Calculated properties

Within DFT-r2SCAN, the point defect Co$_{\mathrm{i}}$ in zirconia (Pca2$_1$, No. 29) (remark: this charge state isn't settled) is found to have a distance from the Co atom to its nearest neighbour, O (charge +2) of 1.86 Å. Co on Mg's site in MgO (Fm-3m) was studied in DFT-HSE06, where its distance from the Co atom to its nearest neighbour, O (charge -1) equals 2.21 Å and its displacement of the Co atom from the lattice site (charge -1) equals 0.00 Å. The point defect Co$_{\mathrm{Ti}}$ in tetragonal perovskite lead titanate was studied in DFT-HSE06, where its distance from the Co atom to its nearest neighbour, O (charge -1) equals 1.73 Å, its displacement of the Co atom from the lattice site (charge -1) equals 0.13 Å, its distance from the Co atom to its nearest neighbour, O (charge -2) equals 1.97 Å and its displacement of the Co atom from the lattice site (charge -2) equals 0.10 Å. The point defect Co$_{\mathrm{Ba}}$ in tetragonal perovskite barium titanate was studied in DFT-HSE06 (remark: the perfect host is probably unstable at 0 K), where its distance from the Co atom to its nearest neighbour, O (charge +3) equals 1.84 Å, its displacement of the Co atom from the lattice site (charge +3) equals 1.41 Å, its distance from the Co atom to its nearest neighbour, O (charge +1) equals 1.83 Å, its displacement of the Co atom from the lattice site (charge +1) equals 1.44 Å, its distance from the Co atom to its nearest neighbour, O (charge 0) equals 2.02 Å and its displacement of the Co atom from the lattice site (charge 0) equals 1.16 Å.